formula & system & theory & remark & nuclear quadrupole coupling constant C_Q of ¹⁷O [MHz] \\
\hline
a-InGaZnO4 cooled at a rate of 3 × 10¹² K/s & O atom (bonded to 1 Ga and 2 Zn; to 1 In, 1 Ga and 2 Zn without the defect; 3.30 Å from the defect) at an O vacancy (charge +2; the missing O was bonded to 2 In, 1 Ga and 1 Zn; nearest metals In at 2.3 Å, Zn at 2.4 Å, In at 2.4 Å, Ga at 2.7 Å and Zn at 3.2 Å) & LAK on r²SCAN geometries & such values missed their lab check; a learned potential made the glass & -4.88 \\